Simulation summary

Compound	Space group	System	Functional	Remark	Result
MnFeS2	P-4m2	freestanding sheet, 2 ML	HSE06+D3(BJ)	doubtful	WF 5.77 eV
Ti2AlN	P63/mmc	antimony dopant on a titanium site (SbTi), 1 out of 16	optB86b-vdW	doubtful: it includes the strain energy of another functional's geometry	substitution energy E_sub 4.54 eV
Mn2Cr3WB8	C2	-	DFT (PBEsol)	-	atomic volume 8.1 Å³/atom
NbPtSi(010) surface	Pnma	slab thickness = 9.5 Å	DFT (r2SCAN)	-	average nearest-neighbor distance 2.478 Å; geometric slab thickness excluding atomic radii 7.923 Å; separation of the closest pair of atoms 2.361 Å